First-principles data

ScZr₂N₃F₂ (Cmcm, #63)
functional: DFT (r2SCAN)
K_0: 131 GPa

Cu₁₄ZnSi₄ (copper zinc silicide) (I4̄2d, #122)
functional: DFT (r2SCAN)
K_0: 159 GPa

Lu₆SeS₄ (C2/m, #12)
functional: DFT (r2SCAN)
K_0: 95 GPa

Al2TiO5 (C2/c)
functional: DFT (r2SCAN)
K_0: 229 GPa

YNbN₂ (yttrium niobium nitride) (I4₁/amd, #141)
functional: DFT (r2SCAN)
K_0: 237 GPa

Si₄₁C₃₉ (P4̄, #81)
functional: DFT (r2SCAN)
K_0: 221 GPa

LuCu₆Ta₇O₂₂ (lutetium copper tantalum oxide) (C2, #5)
functional: r2SCAN+U
K_0: 203 GPa

Sc-Hf-Tc-Al compound Sc₄Hf₂Tc₃Al₃ (P3̄m1, #164)
functional: DFT (r2SCAN)
K_0: 116 GPa